Simulation summary

Compound & Symmetry & Method & Remark & Result \\
\hline
InNbRuS5 & R3m, #160 & r2SCAN+rVV10 & the magnetic order is undecided & maximum atomic magnetic moment μ_max 0.39 μ_B; saturation magnetic polarisation Js 0.00 T; abs(P(EF)) 0.00 %; energy advantage of parallel spin alignment over the best alternative arrangement 0.0 meV per magnetic atom \\
BiMoO5Sm & P-1, #2 & r2SCAN+rVV10 & 4f moments left out & maximum atomic magnetic moment μ_max 1.02 μ_B; saturation magnetic polarisation Js 0.00 T; energy advantage of parallel spin alignment over the best alternative arrangement -1 meV per magnetic atom \\
AlEr2In3La2 & Fmm2, #42 & r2SCAN & 4f moments left out & maximum atomic magnetic moment μ_max 0.14 μ_B; saturation magnetic polarisation Js 0.00 T; abs(P(EF)) 0.00 %; energy advantage of parallel spin alignment over the best alternative arrangement -4.5 meV per magnetic atom \\
Cs2HNa & R-3m, #166 & r2SCAN+rVV10 & - & maximum atomic magnetic moment μ_max 0.06 μ_B; saturation magnetic polarisation Js 0.03 T; abs(P(EF)) 22 % \\